compound; space group; functional; volume [Å^3/atom]
CNb2Se2; P63mc; r2SCAN+rVV10; 17.2
BCHfTi; Cmcm; r2SCAN meta-GGA; 11.7
Ti2CN; P63/mmc; r2SCAN meta-GGA; 10.0
La11Mo12N36Tl; C2; HSEsol; 15.6
CrCo6IrAs24; P-1; r2SCAN meta-GGA; 17.9
Cu3O4; P-1; r2SCAN+U+rVV10; 11.9
ThCr2Si2-type As2Rh2Sr; -; r2SCAN meta-GGA; 19.9
CsAsF6; R-3m; r2SCAN meta-GGA; 17.5